First-principles data

[LAK on r²SCAN geometries] amorphous phase of InGaZnO4 (270 K/ps quench), O atom (bonded to 2 In and 1 Ga; to 2 In, 1 Ga and 1 Zn without the defect; 3.24 Å from the defect) at an O vacancy (charge +2; the missing O was bonded to 1 In and 3 Zn; nearest metals Zn at 1.9 Å, Zn at 2.1 Å, In at 2.6 Å, Zn at 2.9 Å and Ga at 3.3 Å) (remark: such values missed their lab check; a learned potential made the glass; includes a lasting rearrangement of the glass): C_Q(¹⁷O) = 2.67 MHz
[HSE06 on r²SCAN geometries] amorphous ternary oxide containing indium and gallium in a mole ratio of 1 to 1, O atom (bonded to 3 In and 1 Ga; 3.57 Å from the defect) at an O vacancy holding one H (charge -1; as H on metal; the missing O was bonded to 1 In and 2 Ga; nearest metals Ga at 1.9 Å, Ga at 2.0 Å, In at 2.2 Å, In at 3.1 Å and Ga at 3.2 Å) (remark: such values missed their lab check; a learned potential made the glass; it may ionize in a larger cell; metals trap two of the electrons, and in HSE06 such forms are almost never as stable as charge +1): C_Q(¹⁷O) = 2.77 MHz
[DFT-r2SCAN] In-Ga-Zn oxide (amorphous, 4:2:3 metal atomic ratio), O atom (bonded to 2 In, 1 Ga and 1 Zn; 3.32 Å from the defect) at interstitial H (charge -1; as a hydroxyl; nearest metals In at 2.3 Å, Zn at 2.5 Å, In at 2.6 Å, Zn at 2.8 Å and In at 2.9 Å) (remark: such values missed their lab check; a learned potential made the glass; metals trap two of the electrons, and in HSE06 such forms are almost never as stable as charge +1; includes a lasting rearrangement of the glass): C_Q(¹⁷O) = -2.05 MHz, ηQ = 0.89
[DFT-r2SCAN] amorphous ternary oxide containing indium and gallium in a mole ratio of 2 to 1, O atom (bonded to 3 In; 2.67 Å from the defect) at an O vacancy holding two H (charge +2; as one H on metal and a hydroxyl; the missing O was bonded to 3 In and 1 Ga; nearest metals In at 2.1 Å, Ga at 2.1 Å, In at 2.4 Å, In at 2.6 Å and In at 3.3 Å) (remark: such values missed their lab check; a learned potential made the glass): C_Q(¹⁷O) = 4.78 MHz, ηQ = 0.45
[DFT-r2SCAN] amorphous In-Ga oxide (In:Ga = 3:1), O atom (bonded to 4 In at 2.11 to 2.32 Å), defect-free, quenched sample 1 (remark: such values missed their lab check; a learned potential made the glass): C_Q(¹⁷O) = -3.59 MHz, ηQ = 0.18
[LAK on r²SCAN geometries] In-Ga-Zn oxide (amorphous, 3:1:2 metal atomic ratio), O atom (bonded to 4 In; 3.15 Å from the defect) at an O vacancy holding one H (charge +1; as H on metal; the missing O was bonded to 2 In, 1 Ga and 1 Zn; nearest metals In at 2.0 Å, In at 2.2 Å, Ga at 2.3 Å, Zn at 2.9 Å and Ga at 3.3 Å) (remark: such values missed their lab check; a learned potential made the glass): C_Q(¹⁷O) = 1.06 MHz
[HSE06 on r²SCAN geometries] amorphous In-Ga-Zn oxide (In:Ga:Zn = 2:1:2), O atom (bonded to 2 In and 1 Zn; 3.64 Å from the defect) at interstitial H (charge +1; as a hydroxyl; nearest metals In at 2.5 Å, In at 2.7 Å, In at 2.8 Å, Zn at 2.8 Å and In at 2.9 Å) (remark: such values missed their lab check; a learned potential made the glass; includes a lasting rearrangement of the glass): C_Q(¹⁷O) = 6.07 MHz
[LAK on r²SCAN geometries] In-Ga-Zn oxide (amorphous, 2:3:1 metal atomic ratio), O atom (bonded to 1 In and 2 Ga; 3.91 Å from the defect) at an O vacancy holding one H (charge -1; as H on metal; the missing O was bonded to 1 In and 2 Ga; nearest metals Ga at 1.8 Å, Ga at 1.8 Å, In at 2.1 Å, Ga at 3.6 Å and Ga at 3.6 Å) (remark: such values missed their lab check; a learned potential made the glass; it may ionize in a larger cell; metals trap two of the electrons, and in HSE06 such forms are almost never as stable as charge +1): C_Q(¹⁷O) = 5.87 MHz
[DFT-r2SCAN] In-Ga-Zn oxide (amorphous, 4:1:1 metal atomic ratio), O atom (bonded to 2 In and 1 Ga; 3.95 Å from the defect) at an O vacancy holding one H (charge -1; as H on metal; the missing O was bonded to 3 In and 1 Ga; nearest metals In at 1.6 Å, In at 1.7 Å, In at 2.5 Å, In at 3.3 Å and In at 3.4 Å) (remark: such values missed their lab check; a learned potential made the glass; it may ionize in a larger cell; metals trap two of the electrons, and in HSE06 such forms are almost never as stable as charge +1): C_Q(¹⁷O) = 4.32 MHz, ηQ = 0.58
[DFT-r2SCAN] amorphous In-Ga-Zn oxide (In:Ga:Zn = 1:3:2), O atom (bonded to 1 In, 1 Ga and 1 Zn; 2.26 Å from the defect) at an O vacancy (charge +2; the missing O was bonded to 1 In and 3 Ga; nearest metals Ga at 2.2 Å, In at 2.3 Å, Ga at 2.5 Å, Ga at 2.6 Å and Ga at 3.0 Å) (remark: such values missed their lab check; a learned potential made the glass): C_Q(¹⁷O) = 4.74 MHz, ηQ = 0.44
[r²SCAN with semicore states] amorphous In-Ga oxide (In:Ga = 1:2), O atom (bonded to 3 In and 1 Ga at 1.97 to 2.41 Å), defect-free, quenched sample 1 (remark: such values missed their lab check; a learned potential made the glass): C_Q(¹⁷O) = 1.30 MHz
[LAK on r²SCAN geometries] amorphous In-Zn oxide (In:Zn = 1:2), O atom (bonded to 1 In and 3 Zn; 2.51 Å from the defect) at an O vacancy (charge 0; the missing O was bonded to 2 In and 3 Zn; nearest metals Zn at 2.0 Å, In at 2.0 Å, Zn at 2.1 Å, In at 2.2 Å and Zn at 2.5 Å) (remark: such values missed their lab check; a learned potential made the glass; it may ionize in a larger cell): C_Q(¹⁷O) = -1.57 MHz
[DFT-r2SCAN] In-Ga-Zn oxide (amorphous, 1:2:1 metal atomic ratio), O atom (bonded to 1 Ga and 3 Zn; 2.85 Å from the defect) at an O vacancy (charge 0; the missing O was bonded to 1 In, 1 Ga and 1 Zn; nearest metals Ga at 1.6 Å, Zn at 1.8 Å, In at 2.0 Å, Zn at 3.4 Å and Ga at 3.5 Å) (remark: such values missed their lab check; a learned potential made the glass): C_Q(¹⁷O) = -1.13 MHz, ηQ = 0.07
[DFT-r2SCAN] amorphous ternary oxide containing indium and zinc in a mole ratio of 1 to 3, O atom (bonded to 1 In and 3 Zn; 3.28 Å from the defect) at interstitial H (charge +1; as a hydroxyl; nearest metals Zn at 2.4 Å, Zn at 2.4 Å, Zn at 2.5 Å, Zn at 2.9 Å and Zn at 2.9 Å) (remark: such values missed their lab check; a learned potential made the glass; the sign means little, as η is near 1): C_Q(¹⁷O) = -3.06 MHz, ηQ = 0.93
[DFT-r2SCAN] amorphous ternary oxide containing indium and zinc in a mole ratio of 1 to 5, O atom (bonded to 1 In and 3 Zn; 3.51 Å from the defect) at an O vacancy holding one H (charge -1; as H on metal; the missing O was bonded to 4 Zn; nearest metals Zn at 1.8 Å, Zn at 1.9 Å, Zn at 2.4 Å, Zn at 2.6 Å and Zn at 3.2 Å) (remark: such values missed their lab check; a learned potential made the glass; it may ionize in a larger cell; metals trap two of the electrons, and in HSE06 such forms are almost never as stable as charge +1): C_Q(¹⁷O) = 3.06 MHz, ηQ = 0.84
[DFT-r2SCAN] In-Ga-Zn oxide (amorphous, 3:1:1 metal atomic ratio), O atom (bonded to 4 In; 2.76 Å from the defect) at interstitial H (charge -1; as a hydroxyl; nearest metals In at 2.5 Å, In at 2.6 Å, In at 2.7 Å, Zn at 2.8 Å and In at 2.8 Å) (remark: such values missed their lab check; a learned potential made the glass; metals trap two of the electrons, and in HSE06 such forms are almost never as stable as charge +1; includes a lasting rearrangement of the glass): C_Q(¹⁷O) = 2.01 MHz, ηQ = 0.23